According to HSE06 on r²SCAN geometries, an O atom (bonded to 1 In and 3 Zn at 1.98 to 2.12 Å) in amorphous indium zinc oxide with an atomic In:Zn ratio of 1:3 (pristine, quenched model 4) (remark: such values missed their lab check; a learned potential made the glass; the sign means little, as η is near 1) has a NQCC C_Q for ¹⁷O of -1.42 MHz.
At the HSE06 on r²SCAN geometries level, an O atom (bonded to 2 In and 1 Zn at 1.92 to 2.06 Å) in amorphous phase of In-Ga-Zn-O with 5:1:3 cation stoichiometry (pristine, quenched model 4) (remark: such values missed their lab check; a learned potential made the glass) shows a NQCC C_Q for ¹⁷O of 4.84 MHz.